Calculated properties

Crystal; Space group; Method; Result
RhSn2Sr2; C2/m; r2SCAN meta-GGA; "mean Sr Bader volume 21.2 Å³; mean Rh Bader volume 28.2 Å³; mean Sn Bader volume 36.5 Å³"
C11H12N2O9; P-1; r2SCAN+rVV10; "mean C Bader volume 8.1 Å³; mean H Bader volume 5.2 Å³; mean O Bader volume 15.0 Å³; mean N Bader volume 6.9 Å³"
Ca5Sr; Cm; r2SCAN meta-GGA; "mean Sr Bader volume 34.5 Å³; mean Ca Bader volume 44.4 Å³"
CrPd5Sb; P4/mmm; r2SCAN meta-GGA; "mean Cr Bader volume 11.2 Å³; mean Pd Bader volume 17.4 Å³; mean Sb Bader volume 18.2 Å³"
Mg16GaAl12; Cm; r2SCAN meta-GGA; "mean Mg Bader volume 8.1 Å³; mean Ga Bader volume 31.9 Å³; mean Al Bader volume 33.8 Å³"
inverse spinel nickel gallate; Imma; r2SCAN+U; "mean Ni Bader volume 8.3 Å³; mean Ga Bader volume 7.8 Å³; mean O Bader volume 11.7 Å³"
AlIr2Zr2; Immm; r2SCAN meta-GGA; "mean Zr Bader volume 14.0 Å³; mean Ir Bader volume 27.2 Å³; mean Al Bader volume 7.8 Å³"
Ga3La3NiSn2; P-62m; r2SCAN meta-GGA; "mean La Bader volume 23.8 Å³; mean Ni Bader volume 17.8 Å³; mean Ga Bader volume 22.0 Å³; mean Sn Bader volume 33.0 Å³"
Rb2MgCrF6; I4/mmm; r2SCAN+U; "mean Rb Bader volume 21.8 Å³; mean Mg Bader volume 4.5 Å³; mean Cr Bader volume 10.1 Å³; mean F Bader volume 13.9 Å³"
As2BiCa4; I-42d; r2SCAN+rVV10; "mean Ca Bader volume 14.9 Å³; mean Bi Bader volume 48.0 Å³; mean As Bader volume 41.3 Å³"
Al4Fe3Pd; P2/m; r2SCAN meta-GGA; "mean Fe Bader volume 17.4 Å³; mean Pd Bader volume 22.2 Å³; mean Al Bader volume 7.5 Å³"
LiPbRbS2; C2/m; r2SCAN+rVV10; "mean Rb Bader volume 28.9 Å³; mean Li Bader volume 3.5 Å³; mean Pb Bader volume 34.3 Å³; mean S Bader volume 36.8 Å³"
Al2Ga2ScSr; P-3m1; r2SCAN meta-GGA; "mean Sr Bader volume 20.7 Å³; mean Sc Bader volume 12.5 Å³; mean Ga Bader volume 32.1 Å³; mean Al Bader volume 16.7 Å³"
C13H13O5PW; P-1; r2SCAN+rVV10; "mean W Bader volume 13.6 Å³; mean H Bader volume 6.9 Å³; mean C Bader volume 10.1 Å³; mean P Bader volume 14.9 Å³; mean O Bader volume 18.9 Å³"
Ag2BiSbTe4; I-4m2; r2SCAN+rVV10; "mean Ag Bader volume 21.4 Å³; mean Bi Bader volume 25.9 Å³; mean Sb Bader volume 25.8 Å³; mean Te Bader volume 33.4 Å³"
C14H12N4O3S; P2_1; r2SCAN+rVV10; "mean C Bader volume 9.5 Å³; mean H Bader volume 5.8 Å³; mean O Bader volume 15.8 Å³; mean N Bader volume 13.2 Å³; mean S Bader volume 14.8 Å³"